DFT results

MACE-MPA-0 (machine-learned potential) run on CsIrS2 (space group R3m) (remark: without LO-TO splitting) finished: top zone-centre optical mode = 337 cm-1
r²SCAN run on Ta3Ru (space group Pm-3n) finished: calculated band-gap energy = 0.00 eV
WC run on TaCoNi2 (space group Amm2) finished: DOS near EF (about ±0.2 eV) = 0.401 states/eV per atom
rVV10 run on C14N2H6SeS (space group P1) finished: atomic volume = 11.3 A^3/atom
RPA@r2SCAN run on BaSiN2 (space group I-42d) finished: formation enthalpy = -1.18 eV/atom
mBJ run on indium gallium zinc oxide (space group R3m) (remark: doubtful) finished: orientationally averaged effective hole mass (harmonic average) = 1.703 m_0
BEEF-vdW run on Cd2AuZn3 (space group R-3m), +2% biaxial strain in the (0001) plane, other dimensions held finished: DOS near EF (about ±0.2 eV) = 0.262 states/eV per atom
r²SCAN run on Y2Pt4ZnGa3 (space group P-4m2), -1.2% uniaxial strain along [110] finished: mean strain normal to the load axis = 0.403 %
MACE-MPA-0 (machine-learned potential) run on K2TaNbO6 (space group P4/mmm) finished: atomic volume = 13.2 A^3/atom
r²SCAN run on Os2BC3 (space group Fmm2) finished: formation enthalpy = 0.51 eV/atom
r²SCAN run on BaSrLa2CoTe2O12 (space group R3) finished: CBM effective mass = 4.59 m_0
rev-vdW-DF2 run on Hf2VSe4Te2 (space group C2/m) finished: atomic volume = 25.0 A^3/atom
PET-OMat-S (machine-learned potential) run on Sr2Au2InGa5 (space group C2), on the lattice of Sr2Zn2InGa5 finished: Hill-averaged shear modulus GH = 20.77 GPa, Young's modulus E in the Hill approximation = 55.75 GPa, Poisson's ratio (Hill) = 0.342, polycrystalline longitudinal sound velocity = 3.358 km/s, transverse sound velocity vt of the polycrystalline aggregate = 1.644 km/s, Debye temperature (elastic) = 195.3 K
r²SCAN run on Mo3Pt4Co (space group Cmm2), on the lattice of Mo3Ru4Co finished: B0 = 355 GPa
HSE06@PBE run on Cs2AgLaCl6 (space group Fm-3m) finished: calculated band-gap energy = 5.24 eV
MACE-MPA-0 (machine-learned potential) run on LuCuO2 (space group R-3m) (remark: without LO-TO splitting) finished: top zone-centre optical mode = 624 cm-1